1. hexagonal Y12Cr5C15 [P-62m, #189]: DFT-r2SCAN C–C nearest-neighbor distance 1.34 angstrom, nearest-neighbour Cr–C distance 1.80 angstrom, nearest-neighbour Y–C distance 2.37 angstrom
2. tetragonal Sr2AgAu4Al3 [P-4m2, #115]: DFT-r2SCAN nearest-neighbour Au–Al distance 2.54 angstrom, nearest-neighbour Ag–Au distance 2.74 angstrom, nearest-neighbour Sr–Au distance 3.38 angstrom